DFT results

Crystal; Case; Functional; Remark; Frozen-atom removal energy (to take neutral H far away with every atom frozen) [eV]
Si(110), with one H on each top Si atom; recoil ejection of H from the surface, kick along the outward normal to the H atom, which has 1 H-Si bond to the surface and is outermost, 1.25 nm² cell at 0 K; r²SCAN; this method missed its lab check on differences between elements' cohesive energies; 3.49
α-cristobalite SiO2(101) with 4.9 OCH3 per nm²; recoil ejection of H from the surface, outermost H atom with 1 H-C bond to the surface, recoil along the outward surface normal, 1.63 nm² cell, 0 K; PBEsol on r2SCAN geometries; not checked against measurements; 4.87